Computed values

Crystal  Case  Theory  Remark  Lattice constant along the metal-oxygen chain axis [Å]  Lattice constant along the halogen-bridged axis [Å]  Height difference h between the uppermost and lowermost atomic planes [Å]  Metal dimerization (long minus short metal-metal distance across the halogen bridges) [Å]  2D stress along the metal-oxygen chain axis (positive if tensile) [N/m]  2D stress along the halogen-bridged axis (positive if tensile) [N/m]
monolayer of NbOBr$_{2}$ isostructural with NbOI$_{2}$  biaxial strain of -4%, optimized from a polar starting geometry  r²SCAN  not checked against measurements; it has no polar well  3.730  6.752  4.25  0.888  -7.08  -3.25